Calculated properties

HSE06 + spin-orbit coupling predicts that p-type conduction in brushite (CaHPO<sub>4</sub>·2H<sub>2</sub>O) (remark: The holes are so heavy that they may hop rather than move in bands, which the calculation assumes) has a Seebeck coefficient at 900 K (doping 1e+18 per cm³) of 840 μV/K, a Seebeck coefficient at 900 K (doping 1e+19 per cm³) of 642 μV/K, a Seebeck coefficient at 900 K (doping 1e+20 per cm³) of 443 μV/K and a Seebeck coefficient at 900 K (doping 1e+21 per cm³) of 241 μV/K.
r2SCAN + spin-orbit coupling predicts that p-type conduction in BaAlH<sub>5</sub> (Pna2<sub>1</sub>) has a Seebeck coefficient at 900 K (doping 1e+18 per cm³) of 664 μV/K, a Seebeck coefficient at 900 K (doping 1e+19 per cm³) of 466 μV/K, a Seebeck coefficient at 900 K (doping 1e+20 per cm³) of 271 μV/K and a Seebeck coefficient at 900 K (doping 1e+21 per cm³) of 97 μV/K.
HSE06 + spin-orbit coupling predicts that conduction-band electrons in CaSn<sub>2</sub>Se<sub>3</sub> (Immm) has a Seebeck coefficient at 900 K (doping 1e+18 per cm³) of -396 μV/K, a Seebeck coefficient at 900 K (doping 1e+19 per cm³) of -413 μV/K, a Seebeck coefficient at 900 K (doping 1e+20 per cm³) of -232 μV/K and a Seebeck coefficient at 900 K (doping 1e+21 per cm³) of -89 μV/K.
HSE06 + spin-orbit coupling gives conduction-band electrons in monoclinic cadmium hydroxide a Seebeck coefficient at 900 K (doping 1e+18 per cm³) of -499 μV/K, a Seebeck coefficient at 900 K (doping 1e+19 per cm³) of -303 μV/K and a Seebeck coefficient at 900 K (doping 1e+20 per cm³) of -128 μV/K.
r2SCAN + spin-orbit coupling predicts that conduction-band electrons in KYTe<sub>2</sub> (R-3m) has a Seebeck coefficient at 900 K (doping 1e+18 per cm³) of -684 μV/K, a Seebeck coefficient at 900 K (doping 1e+19 per cm³) of -487 μV/K, a Seebeck coefficient at 900 K (doping 1e+20 per cm³) of -292 μV/K and a Seebeck coefficient at 900 K (doping 1e+21 per cm³) of -122 μV/K.
r2SCAN + spin-orbit coupling gives holes in Ba2Cu2O3 (C2/m) (remark: The holes are so heavy that they may hop rather than move in bands, which the calculation assumes) a Seebeck coefficient at 900 K (doping 1e+18 per cm³) of 878 μV/K, a Seebeck coefficient at 900 K (doping 1e+19 per cm³) of 680 μV/K, a Seebeck coefficient at 900 K (doping 1e+20 per cm³) of 481 μV/K and a Seebeck coefficient at 900 K (doping 1e+21 per cm³) of 281 μV/K.
r2SCAN + spin-orbit coupling gives p-type conduction in Zn<sub>3</sub>InAlSe<sub>6</sub> (R3) a Seebeck coefficient at 900 K (doping 1e+18 per cm³) of 673 μV/K, a Seebeck coefficient at 900 K (doping 1e+19 per cm³) of 476 μV/K, a Seebeck coefficient at 900 K (doping 1e+20 per cm³) of 284 μV/K and a Seebeck coefficient at 900 K (doping 1e+21 per cm³) of 127 μV/K.
r2SCAN + spin-orbit coupling predicts that electrons in InAlS3 (Cmc21) has a Seebeck coefficient at 900 K (doping 1e+18 per cm³) of -649 μV/K, a Seebeck coefficient at 900 K (doping 1e+19 per cm³) of -454 μV/K, a Seebeck coefficient at 900 K (doping 1e+20 per cm³) of -276 μV/K and a Seebeck coefficient at 900 K (doping 1e+21 per cm³) of -144 μV/K.
r2SCAN + spin-orbit coupling predicts that p-type conduction in mullite-type Al<sub>5</sub>O<sub>6</sub>(BO<sub>3</sub>) (remark: The holes are so heavy that they may hop rather than move in bands, which the calculation assumes) has a Seebeck coefficient at 900 K (doping 1e+18 per cm³) of 824 μV/K, a Seebeck coefficient at 900 K (doping 1e+19 per cm³) of 626 μV/K, a Seebeck coefficient at 900 K (doping 1e+20 per cm³) of 427 μV/K and a Seebeck coefficient at 900 K (doping 1e+21 per cm³) of 227 μV/K.
HSE06 + spin-orbit coupling predicts that p-type conduction in Zr<sub>2</sub>RuPtSb<sub>2</sub> (I-42d) has a Seebeck coefficient at 900 K (doping 1e+18 per cm³) of 752 μV/K, a Seebeck coefficient at 900 K (doping 1e+19 per cm³) of 554 μV/K, a Seebeck coefficient at 900 K (doping 1e+20 per cm³) of 361 μV/K and a Seebeck coefficient at 900 K (doping 1e+21 per cm³) of 192 μV/K.
HSE06 + spin-orbit coupling gives holes in In2Te5(I) (Cc) a Seebeck coefficient at 900 K (doping 1e+18 per cm³) of 679 μV/K, a Seebeck coefficient at 900 K (doping 1e+19 per cm³) of 493 μV/K, a Seebeck coefficient at 900 K (doping 1e+20 per cm³) of 297 μV/K and a Seebeck coefficient at 900 K (doping 1e+21 per cm³) of 116 μV/K.
r2SCAN + spin-orbit coupling predicts that holes in BaGa2O3S (Imm2) (remark: The holes are so heavy that they may hop rather than move in bands, which the calculation assumes) has a Seebeck coefficient at 900 K (doping 1e+18 per cm³) of 815 μV/K, a Seebeck coefficient at 900 K (doping 1e+19 per cm³) of 617 μV/K, a Seebeck coefficient at 900 K (doping 1e+20 per cm³) of 418 μV/K and a Seebeck coefficient at 900 K (doping 1e+21 per cm³) of 222 μV/K.
HSE06 + spin-orbit coupling gives electrons in BiAsTeSe2 (R3m) a Seebeck coefficient at 900 K (doping 1e+18 per cm³) of -91 μV/K, a Seebeck coefficient at 900 K (doping 1e+19 per cm³) of -190 μV/K and a Seebeck coefficient at 900 K (doping 1e+20 per cm³) of -132 μV/K.
r2SCAN + spin-orbit coupling predicts that p-type conduction in NaMgBO<sub>3</sub> (C2/c) has a Seebeck coefficient at 900 K (doping 1e+18 per cm³) of 778 μV/K, a Seebeck coefficient at 900 K (doping 1e+19 per cm³) of 580 μV/K, a Seebeck coefficient at 900 K (doping 1e+20 per cm³) of 382 μV/K and a Seebeck coefficient at 900 K (doping 1e+21 per cm³) of 192 μV/K.
r2SCAN + spin-orbit coupling gives p-type conduction in hexagonal tungsten(VI) oxide (P6/mmm) (remark: The undoped crystal's own electrons and holes change the coefficient by 10 μV/K or more up to 10¹⁸ per cm³ at 600 K and up to 10¹⁹ at 900 K, and the second set's often at heavier doping and lower temperature too. Those values, of which some even have their sign reversed, hang on the gap, and on giving electrons and holes the same relaxation time. r2SCAN usually makes a gap too narrow. HSE06 gives these bands a gap of 1.68 eV) a Seebeck coefficient at 900 K (doping 1e+18 per cm³) of -254 μV/K, a Seebeck coefficient at 900 K (doping 1e+19 per cm³) of 516 μV/K, a Seebeck coefficient at 900 K (doping 1e+20 per cm³) of 420 μV/K and a Seebeck coefficient at 900 K (doping 1e+21 per cm³) of 223 μV/K.
HSE06 + spin-orbit coupling gives p-type conduction in Ag<sub>2</sub>MgTiSe<sub>4</sub> (I-4) a Seebeck coefficient at 900 K (doping 1e+18 per cm³) of 765 μV/K, a Seebeck coefficient at 900 K (doping 1e+19 per cm³) of 567 μV/K, a Seebeck coefficient at 900 K (doping 1e+20 per cm³) of 370 μV/K and a Seebeck coefficient at 900 K (doping 1e+21 per cm³) of 180 μV/K.
HSE06 + spin-orbit coupling gives p-type conduction in ordered W<sub>0.5</sub>Mo<sub>0.5</sub>Te<sub>2</sub> (Cmm2) a Seebeck coefficient at 900 K (doping 1e+18 per cm³) of 554 μV/K, a Seebeck coefficient at 900 K (doping 1e+19 per cm³) of 447 μV/K, a Seebeck coefficient at 900 K (doping 1e+20 per cm³) of 255 μV/K and a Seebeck coefficient at 900 K (doping 1e+21 per cm³) of 105 μV/K.
HSE06 + spin-orbit coupling predicts that conduction-band electrons in silver nitrate (Pbca) has a Seebeck coefficient at 900 K (doping 1e+18 per cm³) of -709 μV/K, a Seebeck coefficient at 900 K (doping 1e+19 per cm³) of -511 μV/K, a Seebeck coefficient at 900 K (doping 1e+20 per cm³) of -316 μV/K and a Seebeck coefficient at 900 K (doping 1e+21 per cm³) of -142 μV/K.
r2SCAN + spin-orbit coupling gives conduction-band electrons in Sr<sub>2</sub>Sc<sub>2</sub>(B<sub>2</sub>O<sub>5</sub>)(BO<sub>3</sub>)<sub>2</sub> (P-1) (remark: The electrons are so heavy that they may hop rather than move in bands, which the calculation assumes) a Seebeck coefficient at 900 K (doping 1e+18 per cm³) of -839 μV/K, a Seebeck coefficient at 900 K (doping 1e+19 per cm³) of -641 μV/K, a Seebeck coefficient at 900 K (doping 1e+20 per cm³) of -443 μV/K and a Seebeck coefficient at 900 K (doping 1e+21 per cm³) of -247 μV/K.
r2SCAN + spin-orbit coupling predicts that p-type conduction in strontium carbide-II (C2/c) has a Seebeck coefficient at 900 K (doping 1e+18 per cm³) of 876 μV/K, a Seebeck coefficient at 900 K (doping 1e+19 per cm³) of 677 μV/K, a Seebeck coefficient at 900 K (doping 1e+20 per cm³) of 479 μV/K and a Seebeck coefficient at 900 K (doping 1e+21 per cm³) of 282 μV/K.
HSE06 + spin-orbit coupling gives p-type conduction in BaAu<sub>2</sub>S<sub>2</sub> (I4<sub>1</sub>/amd) a Seebeck coefficient at 900 K (doping 1e+18 per cm³) of 706 μV/K, a Seebeck coefficient at 900 K (doping 1e+19 per cm³) of 508 μV/K, a Seebeck coefficient at 900 K (doping 1e+20 per cm³) of 312 μV/K and a Seebeck coefficient at 900 K (doping 1e+21 per cm³) of 130 μV/K.
r2SCAN + spin-orbit coupling gives p-type conduction in ordered CdSnAs<sub>0.5</sub>P<sub>1.5</sub> (C2) (remark: The undoped crystal's own electrons and holes change the coefficient by 10 μV/K or more up to 10¹⁸ per cm³ at 900 K, and the second set's often at heavier doping and lower temperature too. Those values hang on the gap, and on giving electrons and holes the same relaxation time. r2SCAN usually makes a gap too narrow. HSE06 gives these bands a gap of 0.99 eV) a Seebeck coefficient at 900 K (doping 1e+18 per cm³) of 261 μV/K, a Seebeck coefficient at 900 K (doping 1e+19 per cm³) of 461 μV/K, a Seebeck coefficient at 900 K (doping 1e+20 per cm³) of 280 μV/K and a Seebeck coefficient at 900 K (doping 1e+21 per cm³) of 123 μV/K.
HSE06 + spin-orbit coupling gives conduction-band electrons in wurtzite magnesium telluride a Seebeck coefficient at 900 K (doping 1e+18 per cm³) of -449 μV/K, a Seebeck coefficient at 900 K (doping 1e+19 per cm³) of -263 μV/K and a Seebeck coefficient at 900 K (doping 1e+20 per cm³) of -161 μV/K.
HSE06 + spin-orbit coupling predicts that p-type conduction in Sr<sub>3</sub>CaPtO<sub>6</sub> (R-3c) (remark: The holes are so heavy that they may hop rather than move in bands, which the calculation assumes) has a Seebeck coefficient at 900 K (doping 1e+18 per cm³) of 798 μV/K, a Seebeck coefficient at 900 K (doping 1e+19 per cm³) of 600 μV/K, a Seebeck coefficient at 900 K (doping 1e+20 per cm³) of 401 μV/K and a Seebeck coefficient at 900 K (doping 1e+21 per cm³) of 199 μV/K.